When a W-for-Cr substitution in monoclinic CrPO5 (Cc) (site fraction 1/4) is calculated with DFT-HSE06, the lattice constant a is 7.196 Å, the lattice constant b is 7.100 Å, the lattice constant c is 7.259 Å, the mean distance from the doped site to its nearest neighbour is 1.690 Å and the change in volume per atom is -1.628 %.
When neutral Mg on the Zn site (14-fold site) in triclinic Zn9Cu3Mg (P-1) (supercell size: 26 atoms) is calculated with HSEsol, the density of states within about 0.4 eV of the Fermi level is 0.238 states/eV per atom.
We ran DFT (LDA) on Zn2In2S5 (R3m) and found that its calculated gap between filled and empty levels is 0.035 eV.
We ran WC on a Cu-for-Pt substitution in hexagonal PtZrSi (P6_3mc) (site fraction 1/12) (remark: doubtful: it includes the strain energy of another functional's geometry) and found that its substitution energy is 1.6 eV.
When a Mn-for-Fe substitution in rhombohedral FeV3Nb2 (R-3m) (site fraction 1/4) is calculated with DFT-r2SCAN, the lattice constant a is 5.033 Å, the lattice constant c is 11.90 Å, the mean distance from the doped site to its 6 nearest neighbours is 2.454 Å and the change in volume per atom is 0.204 %.
We ran DFT-HSE06 on orthorhombic AlW5Ta6 (Immm) and found that its calculated band gap is 0.0 eV.
We ran SCAN on monoclinic GaInBa2O5 (Cm) and found that its hole mass (harmonic mean over directions) is 3.032 m_e.
When trigonal Sn5NiY3 (P31m) is calculated with rev-vdW-DF2, the density of states within about 0.4 eV of the Fermi level is 0.608 states/eV per atom.
When cubic InZnAuSc(110) (F-43m) (4.7-Å-thick slab) is calculated with DFT-r2SCAN, the mean distance to the nearest neighbour is 2.841 Å, the distance between the film's outermost nuclei is 3.134 Å and the shortest distance between two atoms is 2.759 Å.
When tetragonal Ir3MoTi4 (I4/mmm) is calculated with DFT-r2SCAN, the volume is 15 Å³ per atom.
When trigonal Ca2SrP2 (P-3m1) is calculated with DFT-r2SCAN, the volume is 29 Å³ per atom.
We ran r2SCAN+rVV10 on orthorhombic CrCoAs2(100) (Pmn2_1) (6.9-Å-thick slab) and found that its net moment is 0.9 μB per atom.
When Fe substituting for Pt in L12 Pt3Ag (Pm-3m) (1 in 24) is calculated with r2SCAN-L, the density of states within about 0.4 eV of the Fermi level is 0.831 states/eV per atom, the spin polarisation near the Fermi level is -0.93 %, the net spin moment of the cell is 4.553 μB and the largest spin moment on one atom is 3.319 μB.
When hexagonal GaPdBa (P6_3/mmc) is calculated with rev-vdW-DF2, the bulk modulus is 48 GPa.
When neutral Mg on the Na site in kononovite (MgNaSO4F) (vs. pure elements, 32 atoms/cell) is calculated with DFT-HSE06 (remark: doubtful: it includes the strain energy of another functional's geometry), the defect formation energy is 3.5 eV.
We ran DFT (LDA) on Ir substituting for Mn (next to 8 Mn) in Mn3Si (Fm-3m) (8.33% Ir) and found that its density of states within about 0.4 eV of the Fermi level is 1.113 states/eV per atom, its spin polarisation near the Fermi level is 35.45 %, its net spin moment of the cell is 4.137 μB and its largest spin moment on one atom is 1.927 μB.
We ran DFT-HSE06 on hexagonal PtSc6Te2(10-10) (P-62m) (6.7-Å-thick slab) and found that its density of states within about 0.2 eV of the Fermi level is 0.715 states/eV per atom.
When the (110) surface of WAs (I41md) (3.5 Å film) is calculated with r2SCAN+rVV10, the work function is 4.6 eV.
When a Pt-for-Sc substitution in rocksalt ScSe (Fm-3m) (site fraction 1/16) is calculated with DFT-r2SCAN, the density of states within about 0.4 eV of the Fermi level is 0.577 states/eV per atom.
When tetragonal Y2MgSe3(100) (I4/mmm) (7.9-Å-thick slab) is calculated with mBEEF, the work function is 3.3 eV.
When L12 InNi3 is calculated with DFT-r2SCAN, the density of states within about 0.2 eV of the Fermi level is 0.689 states/eV per atom, the mean Fermi velocity is 2.979 10⁵ m/s, the spin polarisation near the Fermi level is -64.24 % and the largest spin moment on one atom is 0.354 μB.
When tetragonal AlCo2Ir(110) (P4/mmm) (7.4-Å-thick slab) is calculated with DFT-r2SCAN, the mean distance to the nearest neighbour is 2.504 Å, the distance between the film's outermost nuclei is 6.051 Å and the shortest distance between two atoms is 2.472 Å.
When a neutral Te interstitial in Sc4P3Te (P63/mmc) (48-atom cell, from the pure elements) is calculated with PET-MAD-S 1.6 (machine-learned potential), the defect formation energy is 4.7 eV.
When TiWSi (Pnma) is calculated with TM, the density of states within about 0.4 eV of the Fermi level is 0.461 states/eV per atom.